compound	system	theory	remark	result
vapor-phase ligand metathesis of RuCl₄ with Zn(C₂H₅)₂ giving Ru(C₂H₅)Cl₃ and Zn(C₂H₅)Cl	-	PBE0-D3(BJ)//ωB97X-D3(BJ)	not checked against measurements; a ground state's spin is unsure	reaction enthalpy at 298 K -148.1 kJ/mol
monolayer PtS2 on a polar monolayer of CuBiP2S6	√3×√3 on 1×1 cells, rotated by 30°, the polar layer strained to fit, the polar layer's dipole towards PtS2, which lies on its side with the Cu	rev-vdW-DF2	not checked against measurements	valence band maximum relative to the vacuum above -6.097 eV; conduction band minimum relative to the vacuum above -4.795 eV
the reaction Si3H8* + I* → SiH3SiH2SiH2* + HI* on Si-terminated Mo3Si(110) precovered with 5.9 I per nm²	1.35 nm² cell	RPBE//rev-vdW-DF2	the layer rearranges into a higher form than its reference, and a lower one may exist; it binds differently on the clean surface	energy of the transition state less that on the clean surface, both relative to the gas 4.12 eV
amorphous InGaZnO_x (In/Ga/Zn molar ratio 1/4/1)	O atom (bonded to 1 In, 1 Ga and 1 Zn; 2.83 Å from the defect) at an O vacancy (charge 0; the missing O was bonded to 1 In and 2 Ga; nearest metals Ga at 1.8 Å, In at 1.8 Å, Ga at 2.6 Å, Ga at 3.3 Å and Ga at 3.3 Å)	HSE06 on r2SCAN geometries	such values missed their lab check; a learned potential made the glass	quadrupole coupling C_Q of ¹⁷O 5.65 MHz